Computed values

Q: What does PET-MAD-S 1.6 (machine-learned potential) give for WReS₂Se₂ (P3m1, trigonal) (remark: doubtful: it includes the strain energy of another functional's geometry)?
A: The formation energy is -0.48 eV/atom.

Task: estimate the optB86b-vdW result for Ti₃Mo₃C₂N₄ (P3m1, trigonal).
Answer: formation energy -0.93 eV/atom

Q: What does SevenNet-l3i5 (machine-learned potential) give for ordered SnS₀.₅Se₀.₅ (Amm2, orthorhombic) (remark: doubtful: it includes the strain energy of another functional's geometry)?
A: The formation energy is -0.41 eV/atom.

Q: What does PET-MAD-S 1.6 (machine-learned potential) give for Rb2HgBiF6 (Fm-3m)?
A: The formation energy is -2.38 eV/atom.

Task: estimate the PBE result for YAgOTe (P3m1, trigonal).
Answer: formation energy -1.37 eV/atom

Q: What does r2SCAN give for NbW3O8 (C222) (remark: doubtful: it includes the strain energy of another functional's geometry)?
A: The formation energy is -2.12 eV/atom.

Task: estimate the PBEsol result for NaInF4 (R-3m).
Answer: formation energy -2.61 eV/atom

Q: What does revPBE+D3(BJ) give for AuCuSn2 (P-3m1)?
A: The formation energy is -0.05 eV/atom.

Task: estimate the rev-vdW-DF2 result for Mo₃SnTe₈ (P6̄m2, hexagonal).
Answer: formation energy -0.16 eV/atom

Task: estimate the PET-OMat-S (machine-learned potential) result for Pd3NiGe4 (Pm).
Answer: formation energy -0.39 eV/atom

Task: estimate the SevenNet-l3i5 (machine-learned potential) result for Mg₃Pb₃S₄Se₂ (Cm, monoclinic).
Answer: formation energy -0.89 eV/atom

Q: What does PBEsol give for Cd₂SnS₃ (P3̄m1, trigonal)?
A: The formation energy is -0.53 eV/atom.